Relaxed structures from a DFT study of Nb on Mg's site in Mg3CdTe4 (P-43m)

They can include metastable forms and reference structures, such as a clean host or a free molecule. Learned potentials proposed many of the starting structures, and made any amorphous part.

A periodic cell (Cd6Mg17NbTe24, charge +3), relaxed in r2SCAN+rVV10 with forces of up to 0.26 eV/Å left:
48
Lattice="6.4584 -6.4584 6.4584 6.4584 -6.4584 -6.4584 6.4584 12.9167 0" pbc="T T T"
Te 7.98 -4.779 -4.765
Te 11.323 -1.672 -4.801
Te 8.083 1.659 -4.765
Te 11.301 4.795 -4.766
Mg 9.782 0.047 -3.324
Mg 9.6 6.403 -3.323
Nb 6.462 -3.231 -3.223
Mg 12.933 3.147 -3.228
Mg 9.748 -6.527 -3.147
Te 4.928 -4.78 -1.684
Te 11.303 -4.83 -1.653
Te 7.991 -1.686 -1.681
Te 14.587 -1.643 -1.62
Te 11.286 1.595 -1.627
Te 4.81 1.667 -1.644
Te 14.569 4.786 -1.643
Te 8.096 4.853 -1.626
Cd 13.096 -6.331 -0.105
Mg 9.688 3.222 -0.055
Mg 9.781 -3.297 0.049
Mg 16.152 -3.233 0.018
Cd 12.952 -0.016 -0.021
Mg 16.096 3.12 -0.035
Mg 3.286 3.332 -0.035
Cd 6.438 6.464 -0.019
Mg 9.598 9.751 0.047
Cd 6.342 0.137 0.11
Cd 13.032 6.309 0.108
Te 8.106 -4.826 1.612
Te 4.81 -1.64 1.62
Te 11.276 -1.61 1.603
Te 8.143 1.616 1.611
Te 11.23 4.835 1.608
Te 8.105 8.064 1.603
Te 11.396 -8.137 1.689
Te 14.518 1.666 1.659
Mg 6.461 -3.234 3.21
Mg 12.904 -3.153 3.23
Mg 9.712 -0.002 3.229
Mg 6.54 3.22 3.228
Mg 12.833 3.23 3.223
Mg 9.668 6.456 3.23
Mg 9.625 -6.394 3.311
Te 4.835 -4.813 4.802
Te 8.091 -1.655 4.799
Te 11.257 1.631 4.841
Te 14.531 4.818 4.801
Cd 12.752 6.322 6.355

A periodic cell (Cd6Mg17NbTe24, charge +1, atomic moments summing to 1.4 μB), relaxed in r2SCAN+rVV10 with forces of up to 0.20 eV/Å left:
48
Lattice="6.4584 -6.4584 6.4584 6.4584 -6.4584 -6.4584 6.4584 12.9167 0" pbc="T T T"
Te 8.078 -4.833 -4.827
Te 11.306 -1.641 -4.82
Te 8.09 1.647 -4.808
Te 11.289 4.806 -4.807
Mg 9.72 0.017 -3.272
Mg 9.664 6.438 -3.269
Mg 9.707 -6.485 -3.188
Nb 6.462 -3.228 -3.229
Mg 12.924 3.195 -3.23
Te 4.845 -4.827 -1.633
Te 11.295 -4.832 -1.633
Te 8.083 -1.633 -1.632
Te 14.567 -1.647 -1.636
Te 11.283 1.614 -1.634
Te 4.816 1.651 -1.632
Te 8.102 4.833 -1.638
Te 14.559 4.8 -1.631
Cd 12.981 -6.427 -0.03
Mg 9.719 -3.265 0.023
Mg 3.201 -3.201 0.019
Mg 16.151 -3.235 0.003
Cd 6.416 0.038 0.029
Cd 12.93 -0.016 -0.015
Mg 9.689 3.223 -0.023
Mg 16.131 3.178 -0.009
Mg 3.249 3.275 -0.009
Cd 12.957 6.406 0.03
Cd 6.461 6.461 -0.015
Te 11.297 -8.088 1.633
Te 8.095 -4.833 1.633
Te 4.817 -1.633 1.637
Te 11.279 -1.629 1.619
Te 8.107 1.625 1.616
Te 14.534 1.635 1.639
Te 11.266 4.824 1.618
Te 8.102 8.082 1.62
Mg 6.461 -3.231 3.225
Mg 12.912 -3.203 3.228
Mg 9.699 0.004 3.219
Mg 6.485 3.218 3.225
Mg 12.89 3.23 3.223
Mg 9.682 6.452 3.224
Mg 9.667 -6.435 3.268
Te 4.827 -4.825 4.812
Te 8.1 -1.636 4.808
Te 11.277 1.631 4.826
Te 14.541 4.822 4.82
Cd 12.86 6.416 6.428

A periodic cell (Cd6Mg17NbTe24, charge -3, atomic moments summing to 1.4 μB), relaxed in r2SCAN+rVV10 with forces of up to 0.16 eV/Å left:
48
Lattice="6.4584 -6.4584 6.4584 6.4584 -6.4584 -6.4584 6.4584 12.9167 0" pbc="T T T"
Te 11.288 4.853 -4.907
Te 8.223 -4.88 -4.779
Te 11.319 -1.614 -4.782
Nb 6.543 -2.944 -3.524
Mg 9.633 0.035 -3.255
Mg 12.86 -3.299 -3.17
Mg 12.926 3.321 -3.216
Mg 9.837 -6.411 -3.055
Mg 9.845 6.386 -3.023
Te 4.807 -4.348 -1.879
Te 14.512 -1.58 -1.662
Te 7.947 4.801 -1.654
Te 11.295 -11.172 -1.591
Te 8.168 -8.101 -1.637
Te 1.609 -1.578 -1.584
Te 8.172 -1.64 -1.586
Te 4.769 1.613 -1.612
Te 11.29 1.66 -1.637
Te 11.473 -4.914 -1.473
Cd 11.829 5.635 -1.064
Mg 16.14 -3.173 -0.067
Cd 12.923 -12.823 0.012
Mg 9.664 -3.445 0.007
Mg 3.262 -3.117 0.033
Cd 6.508 0.005 -0.01
Cd 12.887 0.016 0.026
Mg 3.192 3.31 0.007
Mg 9.777 3.421 -0.033
Cd 6.469 6.474 0.043
Mg 16.063 3.227 0.09
Cd 13.991 -7.498 1.054
Te 7.866 -4.959 1.448
Te 11.052 -7.861 1.524
Te 14.577 -4.685 1.623
Te 11.213 -1.659 1.572
Te 8.127 1.738 1.569
Te 8.134 8.128 1.632
Te 4.867 -1.572 1.673
Te 14.564 1.525 1.73
Te 11.326 4.835 1.808
Mg 6.559 -3.263 3.136
Mg 9.678 0.036 3.148
Mg 9.498 -6.32 3.18
Mg 12.806 -3.262 3.2
Mg 12.956 3.207 3.288
Mg 9.735 6.506 3.288
Te 8.125 -1.603 4.703
Te 11.274 1.606 4.834

A periodic cell (Cd6Mg17NbTe24, charge -3, atomic moments summing to 2.4 μB), relaxed in r2SCAN+rVV10 with forces of up to 0.12 eV/Å left:
48
Lattice="6.4584 -6.4584 6.4584 6.4584 -6.4584 -6.4584 6.4584 12.9167 0" pbc="T T T"
Te 11.268 4.879 -4.854
Te 8.152 -4.907 -4.846
Nb 6.698 -2.904 -3.399
Mg 9.321 -0.261 -3.426
Mg 12.813 3.198 -3.256
Mg 6.482 3.25 -3.205
Mg 9.743 6.572 -3.241
Mg 9.703 -6.374 -3.119
Mg 12.8 -3.279 -3.127
Te 4.93 -4.652 -1.784
Te 11.142 1.525 -1.777
Te 14.529 -1.592 -1.685
Te 17.711 1.643 -1.65
Te 14.436 4.818 -1.702
Te 4.823 1.663 -1.615
Te 8.144 4.894 -1.65
Te 11.414 -4.974 -1.493
Te 8.148 -1.595 -1.322
Cd 6.376 -6.366 -0.105
Mg 3.292 -3.203 -0.084
Cd 12.81 0.001 -0.079
Mg 9.704 3.196 -0.071
Mg 16.037 3.245 -0.059
Mg 9.772 -3.362 0.005
Mg 16.13 -3.158 -0.021
Cd 0.058 0.025 -0.025
Mg 3.147 3.284 0.017
Cd 6.487 6.477 0.008
Cd 6.442 0.066 0.111
Cd 13.868 -7.528 0.998
Te 11.016 -8.078 1.551
Te 8.032 -4.849 1.636
Te 14.522 -4.652 1.569
Te 11.298 -1.64 1.649
Te 14.47 1.593 1.573
Te 4.889 4.821 1.614
Te 11.262 4.832 1.576
Te 8.112 8.154 1.603
Te 4.741 -1.605 1.666
Te 8.112 1.761 1.691
Mg 9.686 -6.446 3.227
Mg 6.421 -3.208 3.179
Mg 9.69 0.025 3.181
Mg 12.901 3.233 3.169
Mg 9.681 6.476 3.188
Te 8.099 -1.624 4.678
Te 11.284 1.656 4.821
Te 14.522 4.79 4.775

A periodic cell (Cd6Mg17NbTe24, charge -2, atomic moments summing to 0.8 μB), relaxed in r2SCAN+rVV10 with forces of up to 0.13 eV/Å left:
48
Lattice="6.4584 -6.4584 6.4584 6.4584 -6.4584 -6.4584 6.4584 12.9167 0" pbc="T T T"
Cd 6.496 -6.359 -6.361
Te 11.254 4.869 -4.836
Te 8.181 -4.814 -4.743
Nb 6.472 -2.916 -3.507
Mg 9.561 -0.032 -3.31
Mg 12.872 3.229 -3.275
Mg 12.805 -3.313 -3.184
Mg 9.679 6.513 -3.232
Mg 9.773 -6.395 -3.112
Te 4.868 -4.686 -1.78
Te 14.538 -1.632 -1.71
Te 11.256 1.599 -1.688
Te 14.474 4.836 -1.694
Te 11.259 -11.253 -1.609
Te 8.17 -1.704 -1.577
Te 4.822 1.606 -1.622
Te 8.096 4.845 -1.649
Te 11.472 -4.991 -1.493
Cd 6.398 -6.374 -0.097
Mg 9.782 -3.383 -0.059
Mg 3.243 -3.193 -0.07
Cd 12.87 -0.061 -0.051
Mg 16.144 -3.181 -0.039
Cd 6.509 -0.063 -0.015
Mg 9.687 3.216 -0.039
Mg 16.003 3.214 -0.026
Mg 3.189 3.262 -0.023
Cd 6.471 6.466 0
Cd 13.912 -7.508 1.054
Te 10.937 -7.95 1.497
Te 8.01 -4.79 1.613
Te 14.562 -4.681 1.597
Te 11.266 -1.667 1.612
Te 4.77 -1.61 1.625
Te 14.452 1.593 1.616
Te 8.08 1.676 1.613
Te 4.854 4.836 1.619
Te 11.261 4.859 1.581
Te 8.117 8.123 1.601
Mg 6.418 -3.179 3.217
Mg 12.895 -3.244 3.229
Mg 9.685 0.011 3.166
Mg 12.886 3.265 3.199
Mg 9.699 6.486 3.223
Mg 9.569 -6.408 3.26
Te 8.119 -1.619 4.71
Te 11.281 1.641 4.804
Te 14.457 4.85 4.852

A periodic cell (Cd6Mg17NbTe24, charge -2, atomic moments summing to 2.8 μB), relaxed in r2SCAN+rVV10 with forces of up to 0.13 eV/Å left:
48
Lattice="6.4584 -6.4584 6.4584 6.4584 -6.4584 -6.4584 6.4584 12.9167 0" pbc="T T T"
Te 8.153 -4.886 -4.866
Te 11.22 4.842 -4.866
Te 11.258 -1.639 -4.824
Te 8.123 1.684 -4.814
Nb 6.549 -2.958 -3.493
Mg 12.874 3.258 -3.295
Mg 9.747 -6.356 -3.16
Mg 9.657 0.007 -3.201
Mg 6.455 3.229 -3.226
Mg 9.742 6.552 -3.226
Mg 12.781 -3.29 -3.143
Te 4.921 -4.687 -1.766
Te 14.512 -1.624 -1.677
Te 8.114 4.862 -1.663
Te 14.475 4.867 -1.727
Te 8.171 -1.616 -1.554
Te 4.888 1.593 -1.629
Te 17.726 1.627 -1.64
Te 11.3 1.653 -1.634
Te 11.443 -4.994 -1.472
Cd 6.395 -6.378 -0.084
Mg 9.752 -3.329 -0.078
Mg 3.292 -3.218 -0.082
Mg 16.116 -3.223 -0.054
Mg 16.023 3.221 -0.12
Cd 0.04 -0.006 0.006
Cd 12.882 -0.038 0.01
Mg 3.236 3.173 -0.037
Mg 9.676 3.243 -0.011
Cd 6.462 6.433 0.021
Cd 6.548 -0.03 0.059
Cd 13.484 -7.29 0.815
Te 10.886 -8.064 1.585
Te 8.024 -4.767 1.606
Te 11.256 -1.658 1.643
Te 4.778 -1.603 1.633
Te 14.509 1.611 1.598
Te 11.268 4.854 1.607
Te 8.103 8.124 1.593
Te 8.098 1.723 1.694
Mg 6.402 -3.197 3.206
Mg 9.675 0.014 3.216
Mg 12.902 3.234 3.179
Mg 9.67 6.477 3.212
Mg 9.597 -6.362 3.253
Te 8.125 -1.67 4.771
Te 11.294 1.627 4.817
Te 14.518 4.796 4.79

A periodic cell (Cd6Mg17NbTe24, atomic moments summing to 2 μB), relaxed in r2SCAN+rVV10 with forces of up to 0.18 eV/Å left:
48
Lattice="6.4584 -6.4584 6.4584 6.4584 -6.4584 -6.4584 6.4584 12.9167 0" pbc="T T T"
Cd 6.458 -6.42 -6.411
Te 8.252 -4.892 -4.822
Te 8.111 1.617 -4.814
Te 11.273 4.839 -4.81
Nb 6.459 -3.244 -3.377
Mg 9.789 -6.515 -3.185
Mg 9.718 -0.018 -3.241
Mg 6.469 3.219 -3.237
Mg 12.906 3.228 -3.233
Mg 9.657 6.469 -3.24
Te 8.078 -8.078 -1.652
Te 4.782 -4.764 -1.664
Te 8.125 -1.701 -1.674
Te 11.28 -11.264 -1.606
Te 11.341 -4.848 -1.605
Te 14.565 -1.642 -1.633
Te 4.846 1.61 -1.649
Te 11.279 1.626 -1.632
Te 8.1 4.818 -1.637
Cd 6.426 -6.421 -0.056
Cd 6.497 -0.05 -0.051
Mg 9.721 -3.263 0.003
Mg 16.152 -3.232 0.01
Cd 12.904 -0.022 -0.01
Mg 3.307 3.237 -0.015
Mg 9.69 3.225 0.006
Mg 16.08 3.221 -0.01
Cd 6.484 6.47 -0.01
Mg 9.651 9.72 0.008
Cd 12.926 -6.506 0.05
Te 11.135 -8.031 1.649
Te 8.059 -4.806 1.608
Te 4.86 -1.656 1.612
Te 11.279 -1.644 1.643
Te 8.104 1.6 1.614
Te 14.504 1.634 1.636
Te 4.877 4.821 1.637
Te 11.273 4.853 1.615
Te 8.099 8.094 1.646
Mg 6.461 -3.232 3.237
Mg 9.682 -0.011 3.242
Mg 6.494 3.201 3.226
Mg 12.882 3.25 3.224
Mg 9.699 6.466 3.245
Mg 9.591 -6.404 3.272
Te 8.103 -1.658 4.849
Te 11.279 1.631 4.828
Te 14.495 4.841 4.846

A periodic cell (Cd6Mg17NbTe24, charge +2, atomic moments summing to 0.7 μB), relaxed in r2SCAN+rVV10 with forces of up to 0.22 eV/Å left:
48
Lattice="6.4584 -6.4584 6.4584 6.4584 -6.4584 -6.4584 6.4584 12.9167 0" pbc="T T T"
Te 8.007 -4.789 -4.824
Te 11.313 -1.655 -4.805
Te 8.088 1.651 -4.778
Te 11.291 4.801 -4.778
Mg 9.74 0.019 -3.29
Mg 9.64 6.434 -3.288
Mg 9.717 -6.496 -3.174
Nb 6.456 -3.226 -3.225
Mg 12.928 3.167 -3.228
Te 11.304 -4.836 -1.652
Te 4.907 -4.786 -1.626
Te 8.015 -1.678 -1.626
Te 14.582 -1.644 -1.625
Te 11.282 1.596 -1.631
Te 4.806 1.664 -1.638
Te 14.571 4.788 -1.642
Te 8.103 4.851 -1.63
Cd 13.043 -6.379 -0.066
Mg 9.758 -3.286 0.026
Mg 16.151 -3.235 0.021
Cd 12.944 -0.018 -0.015
Mg 16.115 3.146 -0.018
Mg 9.69 3.222 -0.041
Mg 3.264 3.307 -0.015
Cd 6.446 6.464 -0.013
Mg 9.624 9.74 0.026
Cd 6.375 0.091 0.065
Cd 13.002 6.354 0.062
Te 11.365 -8.124 1.627
Te 8.113 -4.836 1.618
Te 4.807 -1.631 1.629
Te 11.276 -1.623 1.61
Te 8.124 1.621 1.611
Te 11.252 4.831 1.609
Te 8.105 8.076 1.608
Te 14.525 1.651 1.654
Mg 6.462 -3.236 3.213
Mg 12.908 -3.176 3.233
Mg 9.706 0.001 3.222
Mg 6.52 3.221 3.227
Mg 12.856 3.23 3.225
Mg 9.675 6.454 3.223
Mg 9.657 -6.424 3.285
Te 4.83 -4.821 4.804
Te 8.096 -1.647 4.8
Te 11.264 1.631 4.836
Te 14.533 4.826 4.806
Cd 12.801 6.37 6.397

A periodic cell (Cd6Mg17NbTe24, charge -1, atomic moments summing to 2.4 μB), relaxed in r2SCAN+rVV10 with forces of up to 0.19 eV/Å left:
48
Lattice="6.4584 -6.4584 6.4584 6.4584 -6.4584 -6.4584 6.4584 12.9167 0" pbc="T T T"
Te 8.118 -4.809 -4.942
Te 11.297 4.819 -4.856
Te 8.098 1.589 -4.818
Mg 10.008 6.794 -3.365
Mg 9.642 -6.376 -3.223
Nb 6.131 -3.678 -3.213
Mg 9.618 -0.125 -3.212
Mg 12.813 3.226 -3.162
Mg 6.535 3.261 -3.223
Te 8.22 4.946 -1.781
Te 7.958 -1.826 -1.742
Te 4.92 1.613 -1.654
Te 8.117 11.247 -1.653
Te 11.27 -4.811 -1.6
Te 14.54 -1.671 -1.624
Te 11.188 1.577 -1.62
Te 14.508 4.855 -1.645
Te 11.063 8.032 -1.15
Mg 3.292 3.215 -0.07
Mg 9.63 3.281 -0.052
Cd 6.531 6.397 -0.056
Mg 9.68 -9.672 -0.026
Cd 12.902 -6.505 0.001
Mg 16.14 -3.26 0.025
Mg 9.629 -3.207 -0.01
Cd 6.545 -0.09 -0.045
Cd 12.885 -0.025 -0.012
Cd 12.959 6.41 0.142
Mg 9.54 9.812 0.257
Te 11.314 -8.169 1.612
Te 11.274 -1.66 1.637
Te 8.094 1.639 1.608
Te 14.519 1.648 1.575
Te 4.851 4.809 1.607
Te 8.155 -4.848 1.712
Te 4.841 -1.553 1.718
Te 11.253 4.76 1.68
Te 7.977 8.067 1.743
Mg 9.792 -6.521 3.242
Mg 6.459 -3.245 3.236
Mg 9.698 0.013 3.203
Mg 6.443 3.197 3.223
Mg 12.92 3.181 3.249
Mg 9.666 6.439 3.236
Te 8.118 -1.633 4.795
Te 11.284 1.604 4.846
Te 11.262 8.079 4.801
Cd 6.482 -6.466 6.414

A periodic cell (Cd6Mg17NbTe24, charge -1, atomic moments summing to 2.4 μB), relaxed in r2SCAN+rVV10 with forces of up to 0.14 eV/Å left:
48
Lattice="6.4584 -6.4584 6.4584 6.4584 -6.4584 -6.4584 6.4584 12.9167 0" pbc="T T T"
Cd 6.384 -6.326 -6.314
Te 8.419 -4.99 -4.95
Te 11.337 -1.612 -4.819
Te 8.115 1.607 -4.829
Te 11.266 4.78 -4.819
Nb 6.396 -3.561 -3.562
Mg 9.732 6.506 -3.27
Mg 9.803 -6.555 -3.163
Mg 9.655 -0.066 -3.203
Mg 12.913 3.217 -3.216
Te 7.993 -1.783 -1.814
Te 4.876 1.626 -1.674
Te 8.105 4.832 -1.686
Te 11.324 -4.835 -1.603
Te 14.556 -1.651 -1.642
Te 11.259 1.614 -1.645
Te 14.539 4.813 -1.618
Te 11.186 8.132 -1.605
Mg 9.627 -3.206 -0.091
Cd 6.542 -0.085 -0.107
Mg 3.346 3.268 -0.052
Mg 16.15 -3.26 -0.013
Mg 3.178 -3.16 0.008
Cd 12.884 -0.027 -0.015
Mg 9.672 3.235 -0.023
Mg 16.153 3.212 0.039
Cd 6.5 6.462 -0.027
Cd 12.868 6.504 -0.046
Cd 12.869 -6.513 0.082
Te 8.093 -4.816 1.598
Te 4.893 -1.66 1.612
Te 11.239 -1.662 1.605
Te 8.098 1.609 1.6
Te 14.508 1.61 1.614
Te 11.272 4.82 1.612
Te 8.092 8.097 1.642
Te 11.166 -8.069 1.688
Mg 6.483 -3.254 3.219
Mg 12.927 -3.232 3.181
Mg 9.668 -0.019 3.222
Mg 6.474 3.19 3.213
Mg 12.921 3.243 3.22
Mg 9.694 6.452 3.22
Mg 9.615 -6.43 3.276
Te 11.285 1.614 4.8
Te 11.266 8.106 4.808
Te 8.085 -1.641 4.85
Te 14.449 4.872 4.86

A periodic cell (Cd6Mg17NbTe24, charge -1, atomic moments summing to 2.5 μB), relaxed in r2SCAN+rVV10 with forces of up to 0.14 eV/Å left:
48
Lattice="6.4584 -6.4584 6.4584 6.4584 -6.4584 -6.4584 6.4584 12.9167 0" pbc="T T T"
Cd 6.472 -6.39 -6.348
Te 8.185 -4.806 -4.765
Te 11.303 -1.644 -4.822
Te 8.147 1.671 -4.79
Te 11.215 4.851 -4.839
Nb 6.429 -2.89 -3.568
Mg 12.88 3.251 -3.293
Mg 12.828 -3.333 -3.177
Mg 9.725 0.012 -3.208
Mg 9.704 6.538 -3.206
Mg 9.807 -6.384 -3.135
Te 4.905 -4.668 -1.776
Te 8.216 -1.726 -1.659
Te 14.523 -1.644 -1.688
Te 8.105 4.844 -1.654
Te 14.486 4.871 -1.731
Te 4.893 1.567 -1.631
Te 11.323 1.647 -1.617
Te 17.726 1.638 -1.614
Te 11.518 -5.031 -1.46
Cd 6.42 -6.369 -0.092
Mg 9.808 -3.38 -0.074
Mg 3.255 -3.211 -0.072
Mg 15.96 3.176 -0.114
Mg 16.123 -3.222 -0.048
Cd 6.569 -0.123 -0.037
Cd 12.898 -0.06 0.012
Mg 3.289 3.179 -0.021
Mg 9.68 3.231 -0.01
Cd 6.47 6.448 0.006
Cd 13.411 -7.189 0.721
Te 10.797 -7.971 1.527
Te 8.018 -4.747 1.604
Te 11.25 -1.67 1.633
Te 4.798 -1.607 1.606
Te 8.084 1.633 1.615
Te 14.476 1.616 1.642
Te 11.269 4.877 1.585
Te 8.108 8.119 1.598
Mg 6.397 -3.187 3.222
Mg 12.911 -3.234 3.226
Mg 9.676 0.007 3.215
Mg 12.879 3.281 3.208
Mg 9.676 6.473 3.219
Mg 9.52 -6.33 3.309
Te 8.149 -1.699 4.79
Te 11.286 1.632 4.813
Te 14.466 4.86 4.869

A periodic cell (Cd12Mg35NbTe48, charge -1, atomic moments summing to 2.4 μB), relaxed in r2SCAN+rVV10:
96
Lattice="6.4584 12.9167 6.4584 6.4584 6.4584 -12.9167 -6.4584 12.9167 -6.4584" pbc="T T T"
Cd 0.046 19.388 -19.327
Te 1.681 20.957 -17.677
Mg 3.23 12.914 -16.139
Mg -0.001 16.152 -16.147
Te 1.632 17.72 -14.538
Cd -0.051 19.376 -12.958
Mg 3.207 22.622 -12.964
Mg 3.247 9.708 -12.875
Cd 0.007 12.922 -12.921
Cd 6.424 12.915 -12.876
Mg 3.227 16.132 -12.915
Cd 6.453 25.84 -12.917
Te 4.764 11.346 -11.265
Te 1.604 14.576 -11.274
Te -1.661 17.734 -11.265
Te 4.826 17.74 -11.289
Te 1.621 21.01 -11.328
Te 4.822 24.193 -11.291
Mg 0.002 9.688 -9.688
Nb 6.45 9.707 -9.677
Mg -3.219 12.917 -9.686
Mg 3.202 12.946 -9.678
Mg 6.459 16.141 -9.694
Mg -0.029 16.156 -9.68
Mg 3.212 19.389 -9.726
Mg 9.705 19.387 -9.664
Mg 6.459 22.615 -9.692
Mg 3.231 25.834 -9.701
Te 4.771 8.015 -8.152
Te 1.629 11.279 -8.09
Te 8.173 11.348 -8.131
Te -1.645 14.556 -8.081
Te 4.816 14.571 -8.091
Te 8.091 17.74 -8.096
Te 1.637 17.752 -8.11
Te 4.812 21.009 -8.116
Te 11.291 21.01 -8.057
Te 1.626 24.198 -8.11
Te 8.094 24.193 -8.093
Te 4.817 27.469 -8.097
Cd 0.004 6.457 -6.451
Mg 3.251 9.643 -6.51
Mg -3.226 9.688 -6.456
Cd -0.008 12.91 -6.459
Cd 6.497 12.908 -6.513
Mg 9.689 16.134 -6.468
Mg 3.222 16.156 -6.466
Cd 0 19.379 -6.473
Cd 6.454 19.385 -6.472
Mg 3.23 22.61 -6.474
Mg -3.262 16.117 -6.409
Te 4.83 11.277 -4.874
Te 1.652 8.082 -4.822
Te -1.61 11.254 -4.825
Te 1.636 14.556 -4.83
Te 8.09 14.555 -4.822
Te -1.623 17.745 -4.837
Te 11.277 17.721 -4.838
Te 4.816 17.75 -4.832
Te 1.642 21.012 -4.837
Te 8.078 21.005 -4.828
Te 4.824 24.198 -4.834
Mg 6.456 9.686 -3.269
Mg 3.234 12.894 -3.265
Mg 9.649 19.325 -3.252
Mg -3.197 19.415 -3.255
Mg 0.001 3.226 -3.2
Mg 3.211 6.436 -3.206
Mg 0.016 9.668 -3.234
Mg -3.209 12.873 -3.21
Mg -0.006 16.146 -3.234
Mg 6.436 16.129 -3.24
Mg 3.227 19.378 -3.229
Mg 0.026 22.624 -3.239
Te 4.825 8.104 -1.651
Te 1.621 4.819 -1.595
Te -1.636 8.101 -1.65
Te 1.639 11.287 -1.645
Te -1.627 14.549 -1.639
Te 4.804 14.534 -1.647
Te 1.635 17.739 -1.635
Te 8.053 17.705 -1.632
Te -1.602 21.039 -1.65
Te 4.824 21.007 -1.634
Te 1.653 24.198 -1.643
Mg 3.236 9.7 -0.009
Cd 0.005 12.926 -0.002
Cd 6.463 12.924 -0.005
Mg 3.231 16.143 0
Mg 9.682 16.147 0.002
Te 1.646 8.117 1.62
Te 4.828 11.294 1.634
Te 1.645 14.551 1.646
Te 8.09 14.55 1.642
Te 4.825 17.731 1.642
Te 1.638 21.007 1.638

A periodic cell (Cd12Mg35NbTe48, charge -1, atomic moments summing to 2.4 μB), relaxed in r2SCAN+rVV10:
96
Lattice="6.4584 12.9167 6.4584 6.4584 6.4584 -12.9167 -6.4584 12.9167 -6.4584" pbc="T T T"
Cd 0.05 19.424 -19.272
Te 1.713 21.02 -17.655
Mg 0.03 16.149 -16.116
Mg 3.245 19.324 -16.09
Te 1.666 17.699 -14.497
Mg 3.342 16.02 -12.984
Cd -0.031 19.442 -13.023
Cd 0.007 12.91 -12.902
Mg 3.266 22.544 -12.901
Cd 6.512 25.837 -12.858
Cd 6.948 12.18 -12.198
Te 4.362 11.357 -11.367
Te 1.594 14.613 -11.29
Te 4.84 17.685 -11.274
Te -1.647 17.799 -11.32
Te 1.644 20.967 -11.286
Te 4.822 24.186 -11.287
Te 8.142 27.457 -11.22
Nb 6.445 10.016 -10.008
Mg -3.225 12.902 -9.671
Mg 6.463 16.097 -9.667
Mg -0.039 16.191 -9.714
Mg 3.233 19.319 -9.706
Mg 9.713 19.338 -9.657
Mg 0.016 22.572 -9.701
Mg 6.441 22.573 -9.713
Mg 3.243 25.823 -9.68
Mg 3.278 6.507 -9.649
Mg 3.07 12.993 -9.593
Te 4.942 8.23 -8.244
Te 8.035 24.206 -8.159
Te 8.18 11.207 -8.106
Te -1.586 14.516 -8.1
Te 4.843 14.495 -8.07
Te 1.646 17.705 -8.081
Te 8.097 17.706 -8.071
Te 4.817 20.968 -8.105
Te 11.287 20.984 -8.05
Te 1.641 24.176 -8.096
Te 4.819 27.47 -8.081
Te 1.595 11.244 -8.032
Mg 3.285 9.634 -6.507
Cd 6.533 12.819 -6.492
Mg -3.189 16.085 -6.455
Mg 3.24 16.094 -6.453
Mg 9.519 22.515 -6.545
Mg 3.236 22.576 -6.463
Mg 3.225 3.239 -6.447
Cd 0.011 6.446 -6.431
Mg -3.235 9.687 -6.43
Cd -0.022 12.876 -6.398
Mg 9.716 16.14 -6.423
Cd 0.021 19.348 -6.441
Cd 6.431 19.325 -6.45
Te 1.653 8.104 -4.834
Te -1.626 11.231 -4.769
Te 4.843 11.249 -4.839
Te 1.641 14.525 -4.804
Te 8.098 14.525 -4.827
Te -1.612 17.719 -4.814
Te 4.804 17.697 -4.806
Te 11.298 17.745 -4.788
Te 8.036 20.949 -4.8
Te 1.645 21.002 -4.805
Te 4.816 24.181 -4.823
Mg 3.216 6.463 -3.227
Mg 3.246 12.873 -3.234
Mg 0.01 16.126 -3.21
Mg 6.478 16.125 -3.223
Mg -3.173 19.368 -3.178
Mg 3.232 19.357 -3.209
Mg 0.02 22.611 -3.198
Mg 6.443 22.592 -3.214
Mg -3.117 6.509 -3.118
Mg -0.056 9.566 -3.145
Te 1.702 4.751 -1.655
Te 1.655 11.236 -1.65
Te 4.85 8.065 -1.63
Te -1.584 14.501 -1.608
Te 4.828 14.53 -1.636
Te 1.642 17.72 -1.611
Te 8.103 17.751 -1.641
Te -1.579 21.012 -1.581
Te 4.812 20.997 -1.611
Te 1.633 24.217 -1.597
Te -1.425 7.89 -1.45
Mg 3.242 9.654 -0.007
Cd 0.045 12.847 0.024
Cd 6.473 12.904 0.005
Mg 3.246 16.128 0.023
Te 4.837 11.257 1.634
Te 8.097 14.541 1.647
Te 1.705 8.095 1.698
Te 1.662 14.512 1.658
Te 4.826 17.727 1.657
Mg 6.45 16.125 3.256

A periodic cell (Cd6Mg17NbTe24, charge -3, atomic moments summing to 2.4 μB), relaxed in r2SCAN+rVV10 with forces of up to 0.13 eV/Å left:
48
Lattice="6.4584 -6.4584 6.4584 6.4584 -6.4584 -6.4584 6.4584 12.9167 0" pbc="T T T"
Te 8.144 -4.969 -4.857
Te 11.254 4.858 -4.859
Nb 6.71 -2.96 -3.414
Mg 9.397 -0.182 -3.38
Mg 12.838 3.217 -3.264
Mg 6.44 3.244 -3.202
Mg 9.738 6.56 -3.245
Mg 9.719 -6.386 -3.118
Mg 12.803 -3.275 -3.134
Te 4.931 -4.678 -1.784
Te 11.174 1.559 -1.756
Te 14.536 -1.594 -1.686
Te 14.463 4.809 -1.687
Te 8.127 4.884 -1.666
Te 11.263 -11.264 -1.647
Te 4.776 1.692 -1.589
Te 11.413 -4.963 -1.497
Te 8.129 -1.568 -1.362
Mg 3.301 -3.213 -0.092
Cd 12.827 -0.006 -0.073
Mg 9.691 3.215 -0.066
Cd 12.841 6.531 -0.102
Mg 9.744 -3.346 -0.038
Mg 16.116 -3.185 -0.024
Mg 16.072 3.255 -0.03
Cd 6.489 6.471 0.004
Cd 6.425 0.081 0.094
Mg 3.086 3.316 0.068
Cd 13.908 -7.535 1.036
Te 11.043 -8.057 1.576
Te 8.035 -4.841 1.619
Te 14.504 -4.663 1.586
Te 11.283 -1.643 1.627
Te 14.481 1.596 1.573
Te 4.89 4.838 1.624
Te 11.256 4.835 1.587
Te 8.115 8.151 1.595
Te 4.749 -1.612 1.654
Te 8.107 1.762 1.681
Mg 9.677 -6.429 3.23
Mg 6.435 -3.205 3.173
Mg 9.681 0.017 3.167
Mg 12.89 3.219 3.167
Mg 9.685 6.491 3.198
Te 8.083 -1.603 4.675
Te 11.277 1.641 4.816
Te 14.527 4.771 4.758
Cd 6.5 -6.473 6.411
